Calculated properties

Q: What does MACE-MPA-0 (machine-learned potential) give for CsGeBiI6 (No. 163)?
A: The polycrystalline transverse sound velocity is 0.870 km/s and the θD from elastic constants is 77.29 K.

Q: What does HSE06 give for Sr2AuSn (No. 38)?
A: The polycrystalline transverse sound velocity is 1.656 km/s and the θD from elastic constants is 170.8 K.